{"compound": "YScIrNi intermetallic", "space_group": "F-43m", "system": "point defect Ir_Y⁰, 32-atom supercell", "method": "r2SCAN", "average outward movement of the atoms coordinating the defect site [Å]": -0.165, "largest displacement magnitude among host-lattice atoms [Å]": 0.274}